First-principles data

Compound	Space group	Method	Onset of direct absorption at 1 per μm [eV]	Computed onset above band gap [eV]	Onset of direct absorption at 10 per μm [eV]	Direct absorption at 589 nm [per μm]	Efficiency of an ideal solar cell 0.5 μm thick by direct absorption [%]
RbMgPO4	Pnma	r2SCAN shifted to the HSE06 gap	7.60	1.60	8.11	0.00	0.0